DFT results

| Formula | Symmetry | System | Functional | Result |
|---|---|---|---|---|
| Mg2ZnAl | #38 | - | PET-OMat-S (machine-learned potential) | Debye temperature derived from elastic moduli 317.1 K |
| Co4Ni2Pd3 | #71 | on the lattice of Ir4Ni2Pd3 | r²SCAN | mean nearest-neighbour distance 2.555 Å; average distance from the Co site to its 12 nearest neighbors 2.679 Å |